1. SnAg<sub>4</sub>Se<sub>5</sub> in P2<sub>1</sub>/c: r²SCAN+rVV10 formation energy per atom -0.18 eV/atom
2. BeGeAsP in Cc: DFT-HSE06 formation energy per atom -0.29 eV/atom
3. Ir<sub>2</sub>Ti<sub>6</sub>Sr<sub>7</sub>NaO<sub>24</sub> in P1: DFT-HSE06 formation energy per atom -2.78 eV/atom
4. Ag<sub>2</sub>GeTeO<sub>6</sub> in R3: DFT-r2SCAN formation energy per atom -1.03 eV/atom
5. Y2MgGa2 in P4/mbm: DFT-r2SCAN formation energy per atom -0.64 eV/atom
6. stannite MnCu<sub>2</sub>GeSe<sub>4</sub>: DFT-r2SCAN formation energy per atom -0.46 eV/atom
7. Hf<sub>30</sub>Sc<sub>6</sub>N<sub>24</sub>F in P1, no spin: DFT-r2SCAN formation energy per atom -1.62 eV/atom
8. Cd<sub>3</sub>TeS<sub>2</sub> in Cmc2<sub>1</sub>: DFT-HSE06 formation energy per atom -0.70 eV/atom
9. In<sub>4</sub>Mg<sub>4</sub>Ca<sub>3</sub> in Immm: DFT-r2SCAN formation energy per atom -0.37 eV/atom
10. Cr<sub>3</sub>Ba<sub>2</sub>As<sub>2</sub>O<sub>2</sub> in I4/mmm: r²SCAN+rVV10 formation energy per atom -1.54 eV/atom
11. LiNbO3-type TiMgO<sub>3</sub> in R3c: DFT-r2SCAN formation energy per atom -3.24 eV/atom [observed: TiMgO3 (geikielite, R-3): formation enthalpy = -375.8 kcal/mol]
12. MoSi in P213: DFT-r2SCAN formation energy per atom -0.32 eV/atom